crystal & space group & theory & shear modulus [GPa] & Young's modulus [GPa] & Poisson coefficient & theoretical density [g/cm3] & bulk modulus under hydrostatic loading [GPa] & universal elastic anisotropy index \\
\hline
Ti4GeC2 & Cmcm & r²SCAN & 118 & 292 & 0.24 & 5.30 & 186 & 0.35 \\
Sc4GeSe3 & Cmmm & r²SCAN & 54.8 & 135 & 0.23 & 4.92 & 83.6 & 0.52 \\
Ca4SbPO & I4mm & r²SCAN & 40.0 & 96.8 & 0.21 & 3.27 & 55.4 & 0.05 \\
MgIrCuGa & F-43m & r²SCAN & 34.2 & 95.3 & 0.39 & 10.4 & 151 & 15 \\
Ta3WMn4 & Pmmm & r²SCAN & 133 & 343 & 0.29 & 14.2 & 268 & 0.32 \\
SrPtSi3 & I4mm & r²SCAN & 58.1 & 148 & 0.27 & 6.59 & 106 & 0.10 \\
La3Rh2Si4 & C2/m & r²SCAN & 41.6 & 109 & 0.31 & 6.19 & 94.3 & 0.35 \\
La3VO5(OH)3 & P21/m & r2SCAN+U & 41.5 & 109 & 0.31 & 5.27 & 94.3 & 0.43 \\